First-principles data

Compound & System & Theory & Remark & Result \\
\hline
F-for-O substitution in amorphous In-Zn oxide with 1 In to every 2 Zn & O site with initial bond lengths O–Zn 1.92, 1.99, 2.08 Å and O–In 2.10 Å, Fermi level at the CBM, chemical potentials from ½F2 and ½O2 & HSE06 (relaxed in HSE06) & a learned potential made the glass; not checked against measurements; one site in one model & E^f (q = -1) 0.89 eV \\
Rh(EtCp) adsorbed on Rh(211) & - & RPBE//rev-vdW-DF2 & the same calculation in rev-vdW-DF2 missed its lab check & formation energy, ΔE_form, using solid Rh, CH4 gas and H2 gas as references 7.07 eV \\